Calculated properties

Task: estimate the r²SCAN result for dizirconium silicide (Zr2Si) [#140].
Answer: λ × mean-squared phonon energy 133 meV² and logarithmic average phonon frequency ω_log in r2SCAN, including any spin-orbit correction 21.5 meV

Task: estimate the r²SCAN result for VNiB [#62].
Answer: calculated VBM–CBM gap 0.00 eV